DFT results

Compound, Symmetry, Case, Functional, Remark, Substitution energy E_sub [eV]
Ca4Al6O13, #217, "rhodium-for-aluminum substitution, substituted fraction x = 1/12", MS-B86bl, doubtful: it includes the strain energy of another functional's geometry, 8.24
Ba5Sb4, #14, "potassium-for-barium substitution (site 1 of 3), substituted fraction x = 1/20", optB88-vdW, doubtful: it includes the strain energy of another functional's geometry, 1.08
Ti4AuSbN2, #187, "tin-for-antimony substitution, substituted fraction x = 1/4", LDA, doubtful: it includes the strain energy of another functional's geometry, -0.32
Cr3Si-type Mo3Si, -, "zinc-for-molybdenum substitution, substituted fraction x = 1/24", PBEsol, -, 1.84
Zr5N2, P-1, "Hf substituting for Zr (site 2 of 3), 1 in 20", MACE-MPA-0 (machine-learned potential), -, -0.05
ScZr3O, #221, "titanium-for-scandium substitution, substituted fraction x = 1/8", r2SCAN, -, -0.07
LaVNiP2, #119, "strontium-for-lanthanum substitution, substituted fraction x = 1/5", r²SCAN+rVV10, -, 0.69
stibnite (Sb2S3), -, "platinum-for-antimony substitution (3-fold site), substituted fraction x = 1/16", HSE06, doubtful: it includes the strain energy of another functional's geometry, 0.97